r2SCAN meta-GGA predicts that a Ga atom (bonded to 4 O; 3.74 Å from the defect) at an O vacancy (charge 0; the missing O was bonded to 1 Ga and 3 Zn; nearest metals Ga at 1.5 Å, Zn at 1.5 Å, Zn at 2.6 Å, Zn at 2.7 Å and Ga at 3.6 Å) in amorphous form of InGaZnO4 (remark: not checked against measurements; a learned potential made the glass; with the core hole its sign may differ) has an initial-state chemical shift of the Ga 1s binding energy from its mean in the defect-free film of -0.15 eV and an initial-state Ga 1s core-level binding energy shift relative to the same atom in the defect-free structure of -0.11 eV.